SnSi3Ge4 (Amm2) / optB88-vdW / calculated occupied-unoccupied gap 0.000 eV
Cd$_3$Hg$_2$S$_3$Se$_2$ (R3m, rhombohedral), P-on-S substitution (next to 4 Cd), 1-in-12 replacement / DFT (PBE) / calculated occupied-unoccupied gap 0.000 eV
alpha-gallium germanium telluride, neutral Te on the Ge site, calculated in a cell of 24 atoms / PBE+D3 / calculated occupied-unoccupied gap 0.000 eV
ordered HfS$_{0.5}$Se$_{1.5}$ (P3m1, trigonal), I-on-S substitution, 1-in-4 replacement / DFT-LDA / calculated occupied-unoccupied gap 0.000 eV
TiMoSeTe$_3$ (P3m1, trigonal), neutral Ti vacancy, calculated in a cell of 24 atoms / DFT-LDA / calculated occupied-unoccupied gap 0.000 eV
demicheleite-(Cl) (bismuth thiochloride), neutral Bi vacancy, calculated in a cell of 24 atoms / TASK / calculated occupied-unoccupied gap 0.875 eV
Ga2AlNAs2 (Pm), neutral Al vacancy (next to 4 As), 24-atom cell / DFT (PBE) / calculated occupied-unoccupied gap 0.000 eV
NaMgAs (P4/nmm, tetragonal), neutral As self-interstitial, -2.4% biaxial strain in the (001) plane, 24-atom supercell / DFT (PBE) / calculated occupied-unoccupied gap 0.000 eV
Mo4S4SeTe3 (Cm), Nb substituting for Mo (next to 4 S and 2 Se), 1 in 8 / PBE+D3(BJ) / calculated occupied-unoccupied gap 0.000 eV
MgMnF$_4$ (Cmmm, orthorhombic), neutral F vacancy (next to 1 Mg and 2 Mn), calculated in a cell of 24 atoms / HSE06 hybrid DFT / calculated occupied-unoccupied gap 1.587 eV / total magnetization of the cell 19 μ_B / maximum local spin moment 4.660 μ_B
SnPtS$_2$Se$_2$ (P3m1, trigonal), P-on-S substitution (next to 3 Pt), 1-in-8 replacement / HSE06 hybrid DFT (remark: doubtful: the moment doesn't fit the electron count, so bands are partly filled on this k-mesh) / calculated occupied-unoccupied gap 0.000 eV / total magnetization of the cell 0.523 μ_B / maximum local spin moment 0.095 μ_B
Sn4GeSi7 (Pm), neutral Si vacancy (site 5 of 7), 24-atom cell / DFT (PBEsol) / calculated occupied-unoccupied gap 0.000 eV